Crystal  Space group  System  Method  Semilocal ionisation energy [eV]  Semilocal electron affinity [eV]
MgScAlO₄  R3m  (11-20) surface plane, atoms: as cut  r2SCAN+rVV10  5.33  0.25